Simulation summary

Within DFT-r2SCAN, a dilute Re solute in V4SiC2 (Cmcm) is found to have an enthalpy of dissolution per Re atom of 0.57 eV, a Re solution enthalpy at saturation of 1.03 eV and a Re solute misfit volume ΔV of 1.2 Å³.
Within DFT-r2SCAN, an isolated Re impurity in Co2FeB (Pnma, #62) is found to have an enthalpy of dissolution per Re atom of 0.15 eV, a Re solution enthalpy at saturation of 0.39 eV and a Re solute misfit volume ΔV of 3.8 Å³.